Within DFT (PBEsol), the (11$\bar{2}$0) face of CsSrBiBr$_{6}$ [P312] (3.8-Å-thick slab) is found to have a nearest-neighbor distance averaged over all atoms of 2.836 Å, a slab thickness between the outermost nuclei of 3.692 Å and a closest atom–atom distance of 2.692 Å. Substitutional antimony on the sulfur site (site 3 of 5) in Hf$_{4}$NbS$_{10}$ [C2/m] (1-in-30 replacement) was studied in HSE06+D3(BJ) (remark: doubtful: the cells may differ in a second way, such as a distortion that only some of them made, so their differences needn't come from the stated change), where its substitution energy equals 2.44 eV. Within DFT (LDA), an atomically thin sheet of ZrTi$_{2}$Sn$_{2}$S$_{10}$ [C2/m] (1L nanosheet) is found to have an E$_{vac}$ − E$_{VBM}$ of 6.55 eV. A neutral O interstitial in Ta2Fe3Co [R-3m] (24-atom cell) was studied in hybrid DFT (HSE06), where its mean density of states in a window of roughly ±0.4 eV centred on E$_{F}$ equals 0.559 states/eV per atom, its spin polarization P close to the Fermi level equals 35.23 %, its cell spin magnetic moment equals 40.33 μB and its maximum local spin moment equals 3.118 μB. Within BEEF-vdW, substitutional iron on the boron site in wurtzite BN (1-in-36 replacement) is found to have a cell spin magnetic moment of 4.999 μB and a maximum local spin moment of 3.677 μB. The (100) face of RhPd$_{2}$Cu$_{5}$ [I4/mmm] (9.5-Å-thick slab) was studied in DFT (PBEsol), where its calculated bandgap equals 0.00 eV. A film with its surfaces parallel to the (101) planes of ScAgAs$_{2}$ (thickness t ≈ 11 Å (ordered-cell indices), Cd substitution at the outermost Ag sites) was studied in HISS, where its calculated bandgap equals 0.00 eV. Within DFT (LDA), the (110) face of TaNbMo$_{2}$ [P4/mmm] (6.8-Å-thick slab) is found to have a mean density of states in a window of roughly ±0.2 eV centred on E$_{F}$ of 1.188 states/eV per atom.